Calculated properties

According to PBEsol, the (110) surface of MgPdAu6 [Fmmm] (9.3 Å film) has a work function of 5.02 eV.

According to r2SCAN, Ca2Sc3Se6 [C2/m] has a formation energy of -2.10 eV per atom.

According to r2SCAN, Co substituting for In in rock-salt InN [Fm-3m] (1 in 16) has a lattice constant a of 4.627 Å, a mean distance from the doped site to its 6 nearest neighbours of 2.179 Å and a change in volume per atom of -2.216 %.

According to r2SCAN+rVV10, iodine on the sulfur site (site 3 of 4) in TiMoS2Se2 [Pm] (x_I = 12.5%) has a density of states within about 0.4 eV of the Fermi level of 0.417 states/eV per atom.